chromium molybdenum boride (CrMoB3) (C2/m, monoclinic), superlattice with 2/2 periodicity / PBEsol+DMFT / largest local d moment surviving at long times in the paramagnet 0.703 μ_B / maximum instantaneous local moment of a d shell 2.040 μ_B / m*/m_band 1.507
B2 Mo0.5W0.5, superlattice with 1/1 periodicity / PBEsol+DMFT / largest local d moment surviving at long times in the paramagnet 0.035 μ_B / maximum instantaneous local moment of a d shell 1.713 μ_B
niobium molybdenum boride (NbMoB4) (P6/mmm, hexagonal), superlattice with 2/2 periodicity / PBEsol+DMFT / largest local d moment surviving at long times in the paramagnet 0.150 μ_B / maximum instantaneous local moment of a d shell 1.748 μ_B / m*/m_band 1.104
Ti-Cu-Ag compound Ti2Cu3Ag3 (Pmm2, orthorhombic), superlattice with 1/1 periodicity / PBEsol+DMFT / largest local d moment surviving at long times in the paramagnet 0.385 μ_B / maximum instantaneous local moment of a d shell 1.742 μ_B / m*/m_band 1.277
lithium manganese chloride (Li2MnCl4) (Cmmm, orthorhombic) / PBEsol+DMFT / largest local d moment surviving at long times in the paramagnet 4.854 μ_B / maximum instantaneous local moment of a d shell 4.868 μ_B
Mo-V compound MoV4 (I4/m, tetragonal) / PBEsol+DMFT / largest local d moment surviving at long times in the paramagnet 0.271 μ_B / maximum instantaneous local moment of a d shell 1.901 μ_B / m*/m_band 1.296
Mo-Ni-Pt compound Mo2Ni3Pt3 (R-3m, rhombohedral), superlattice with 2/2 periodicity / PBEsol+DMFT / largest local d moment surviving at long times in the paramagnet 0.495 μ_B / maximum instantaneous local moment of a d shell 1.867 μ_B / m*/m_band 1.345
Ru3Co2Cu (P3m1) / PBEsol+DMFT / largest local d moment surviving at long times in the paramagnet 0.919 μ_B / maximum instantaneous local moment of a d shell 1.662 μ_B / m*/m_band 2.012
LuScMn2Ru2Si2Ge2 (P2, monoclinic), superlattice with 2/2 periodicity / PBEsol+DMFT / largest local d moment surviving at long times in the paramagnet 2.758 μ_B / maximum instantaneous local moment of a d shell 3.093 μ_B
strontium iron bismuth nitride (Sr2Fe2Bi2N) (C2/m, monoclinic) / PBEsol+DMFT (remark: not the ground state) / largest local d moment surviving at long times in the paramagnet 0.948 μ_B / maximum instantaneous local moment of a d shell 2.019 μ_B / m*/m_band 2.028
ordered Ta0.5Nb0.5S2 (P-3m1, trigonal), superlattice with 2/2 periodicity / PBEsol+DMFT / largest local d moment surviving at long times in the paramagnet 0.157 μ_B / maximum instantaneous local moment of a d shell 1.676 μ_B / m*/m_band 1.071
TiAuGeSi (P4/nmm, tetragonal) / PBEsol+DMFT / largest local d moment surviving at long times in the paramagnet 0.129 μ_B / maximum instantaneous local moment of a d shell 1.646 μ_B / m*/m_band 1.122